According to r2SCAN molecular dynamics, the recoil ejection of ZnF from the surface of initially bare amorphous InGaZnO4, then modified (O replaced by 2 F: 7.7 per nm²) (kick along the outward normal to the group ZnF as a whole with ligands that it shared with its neighbours, which has 1 Zn-O, 3 Zn-F and 1 F-Ga bonds to the surface and whose Zn lies 1.01 Å below the highest atom, 1.16 nm² cell at 0 K) (remark: not checked against measurements; may be off, as the trajectory didn't conserve energy well; a learned potential made the glass) has a kinetic energy left in the outward centre-of-mass motion of ZnF₂ once free of the surface, estimated for a recoil of 7.113 eV of 0.14 eV.